Simulation summary

- Ba5Sb2OTe in P4/mmm, keeping the Ba5Sb2OSe lattice: HSE06 calculated band gap 1.0 eV
- Cr7Ge in Pm-3: HSE06 calculated band gap 0.0 eV
- GaGe2Sb in I-42d: HISS (remark: doubtful) calculated band gap 0.7 eV
- Na2MnSnS4 in I-4, +1% biaxial strain in the (001) plane: HSE06 calculated band gap 3.0 eV; vs experiment: unstrained NaSn0.5Mn0.5S2 (alloy, trigonal, R-3m): band gap 0.7 eV